Cd₃MgS₂Te₄Zn₂ (Cm, No. 8) | HSE06 | MgCd₃Zn₂S₆–MgCd₃Zn₂Te₆ mixing energy (Cm endmembers as reference): 33.67 meV atom⁻¹